DFT results

With MACE-MPA-0 (machine-learned potential), we obtain for YZrNi4Ga2 in P-6m2 an average volume per atom of 15.6 Å^3/atom.
Calculations on cubic GaIrTaLi in F-43m, #216 (on the lattice of LiTaIrAl) with r²SCAN yield an average nearest-neighbor distance of 2.654 Å and a ⟨dNN⟩ (Ga site, 8-fold coordination) of 2.654 Å.
With vdW-DF-cx, we obtain for cubic InAgZr6 in Pm-3, #200 an enthalpy of formation of -0.17 eV/atom.
Calculations on orthorhombic Ba4SeTe3 in Cmmm, #65 (+0.8% biaxial strain in the (001) plane) with revM11 yield a calculated bandgap energy of 6.74 eV.